Computed values

Formula & Space group & Case & Theory & Remark & DOS within ~0.2 eV of E$_F$ [states/eV per atom] \\
\hline
Mg-Pb compound MgPb & R$\bar{3}$m & (11$\bar{2}$0) surface plane, film thickness 5.3 Å & PBEsol & - & 0.482 \\
PtPb4 & P4/nbm & (101) surface, 6.7 Å film & PBEsol & doubtful & 0.316 \\
(100) NbSiAs surface & P4/nmm & film thickness 8.7 Å & r2SCAN+D3(BJ)-ATM & - & 0.422 \\
Ti-Ta-W compound TiTa$_2$W$_3$ & P2/m & - & PBE & - & 0.995 \\